DFT results

According to MACE-MPA-0 (machine-learned potential), MoCu3 (Pm-3n) has a relative energy E_rel (reference: Pmmn structure) of 151.6 meV per atom.
At the LDA level, Cu2InSn (Pmc21, no. 26) (remark: doubtful: it includes the strain energy of another functional's geometry) shows a relative energy E_rel (reference: Pmmn structure) of 2.60 meV per atom.